Formula  Symmetry  System  Theory  Remark  Result
amorphous Si2N2O surface terminated with 1.7 NH2, 3.4 OH and 3.4 NH groups per nm²  -  MoOCl4 adsorbed, 1.18 nm² of surface per supercell  transition-state theory on rev-vdW-DF2//r2SCAN+rVV10  not checked against measurements; one patch of a glass that a learned potential made; the slab has a lower form  Arrhenius activation energy of molecular desorption (250 °C) 0.86 eV; log10 of the rate constant of molecular desorption in s⁻¹ (150 °C) 6.9; log10 of the rate constant of molecular desorption in s⁻¹ (250 °C) 8.9; log10 of the rate constant of molecular desorption in s⁻¹ (350 °C) 10.2; log10 of the rate constant of molecular desorption in s⁻¹ (450 °C) 11.1
decomposition of chemisorbed or physisorbed C2H5 to surface-bound CH3CH and H on Al/Ni-terminated NiAl(110)  -  -  harmonic transition-state theory on rev-vdW-DF2  this method missed its lab check on barriers  log10 of the forward rate constant in s⁻¹ (200 °C) 5.6; log10 of the forward rate constant in s⁻¹ (300 °C) 6.9; log10 of the forward rate constant in s⁻¹ (400 °C) 7.7; log10 of the backward rate constant in s⁻¹ (300 °C, per site at unit coverages) 9.2
HCNH⁺ → CH⁺ + NH (gas phase)  -  parent molecule: iminomethyl radical  ωB97M-V//ωB97X-D3(BJ)  not checked against measurements  dissociation energy at 0 K 10.61 eV
Cl/Ge(001)-(2×1), Cl-covered everywhere but the reaction site  -  reaction SiHCl3(g) → SiHCl2* + Cl* (dissociative adsorption) at the two atoms of one dimer (bare Ge and bare Ge), slab model with a 2.56 nm² lateral cell  r2SCAN+rVV10  -  Si-Ge distance at the transition state (a bond that the reaction forms) 2.76 Å; Cl-Ge distance at the transition state (a bond that the reaction forms) 2.34 Å; Si-Cl distance at the transition state (a bond that the reaction breaks) 2.35 Å; lower bound on the transition state's imaginary frequency 76 cm-1
methylated amorphous SiO2 (a model of SiOCH), with 2.8 Si-CH3 and 1.4 OH per nm²  -  reaction O-H* + HfCp(NMe2)3 → O-Hf(C5H5)(NMe2)2* + HNMe2 (HfCp(NMe2)3 = (cyclopentadienyl)tris(dimethylamido)hafnium), 1.45 nm² cell, gas at 10 Pa  transition-state theory on rev-vdW-DF2//r2SCAN+rVV10  this method missed its lab check on sticking probabilities; one patch of a glass that a learned potential made; the slab may have a lower form  Arrhenius activation energy of the reaction from the adsorbed state (250 °C) 0.07 eV; log10 of the rate constant of the reaction from the adsorbed state in s⁻¹ (250 °C) 11.9; log10 of the reverse rate constant in s⁻¹ (250 °C) 4.7; log10 of the reaction probability per collision (250 °C) -0.2
gaseous GeH3(iPr)  -  name: isopropylgermane  binary-encounter-Bethe (BEB) theory on Hartree-Fock orbitals with an ωB97M-V threshold  not checked against measurements  peak total electron-impact ionization cross section 12.6 Å²; electron energy at the peak of the ionization cross section 69 eV
cubic diamond (carbon)  -  interstitial oxygen (O_i), at the global minimum of its migration energy profile  PBEsol  the same calculation in r2SCAN missed its lab check  relaxation volume (charge 0) 9.7 Å³
Lu5Ge3  No. 193  cell and coordinates from the r²SCAN meta-GGA  r2SCAN  -  ballistic conductance per area (across the (0001) plane) 0.227 ×10¹⁵ S/m²; ballistic conductance per area (across the (10-10) plane) 0.178 ×10¹⁵ S/m²; ballistic conductance per area (across the (11-20) plane) 0.180 ×10¹⁵ S/m²; ballistic conductance per area (across the (10-11) plane) 0.214 ×10¹⁵ S/m²